Calculated properties

r²SCAN+rVV10 run on free-standing wz-GaN(0001) (bulk space group P6_3mc, thickness of 4 cation layers), 3 each of F⁻ and H⁺ adsorbed on the positive and negative surfaces, respectively, per 2×2 cell of 35 Å² (remark: not checked against measurements) finished: mean bond distance from N to its 3 nearest-neighbor cations at the surface the polarization points away from = 1.88 angstrom, average net Bader charge of N with 3 cation neighbors at the P− surface = -1.60 e, d_avg(NH–cation) for 3-fold coordination at the negative polar surface = 1.96 angstrom, ⟨q_Bader⟩ for NH coordinated by 3 cations on the negative polar face = -1.10 e